LDA run on Bi2Si3O9 [P63/m], W substituting for Si, 1 in 6 (remark: doubtful: it includes the strain energy of another functional's geometry) finished: substitutional energy = 5.03 eV
PBEsol run on CoHfSi [#62], Mo_Co, 1 in every 8 substituted finished: substitutional energy = 1.54 eV
PET-OMat-S (machine-learned potential) run on Cu [#225], Bi_Cu, 1 in every 27 substituted finished: substitutional energy = 1.59 eV
r2SCAN run on Ti5In2 [C2/m], Cd substituting for In, 1 in 8 finished: substitutional energy = 0.75 eV
SevenNet-l3i5+D3(BJ) (machine-learned potential) run on AlK3O3 [#12], Cd_Al, 1 in every 4 substituted finished: substitutional energy = 6.45 eV
BLYP run on Al2GaPSb2 [#156], Zn_Al (next to 4 Sb), 1 in every 18 substituted (remark: doubtful: it includes the strain energy of another functional's geometry) finished: substitutional energy = 0.91 eV
r2SCAN run on AlAsO4 [Cmmm], Cl substituting for O (next to 2 Al and 1 As), 1 in 32 finished: substitutional energy = 6.11 eV
PET-OMat-S (machine-learned potential) run on Au3CuMg4 [#166], Pd_Au (14-fold site), 1 in every 12 substituted finished: substitutional energy = -0.23 eV